Computed values

DFT-r2SCAN gives Zr3MnAl3Ge2 [#189] a bulk modulus of 123 GPa.
r2SCAN+rVV10 predicts that BaSnSb2 [I4/mcm] has a shear modulus of 21.2 GPa, a Young's modulus of 53.2 GPa, a Poisson ratio of 0.26, a density of 6.20 g/cm³, a hydrostatic bulk modulus of 36.3 GPa and a universal anisotropy index of 0.12.
DFT-HSE06 gives C22H28I4N4O2PtS2 [#2] a calculated band gap of 2.35 eV.
DFT-r2SCAN gives CaY3Ag4 [#123] an absorption of a small sphere in water (400 to 700 nm) of 38 μm²/μm³ and an absorption of a small sphere in water (700 to 1350 nm) of 6.4 μm²/μm³.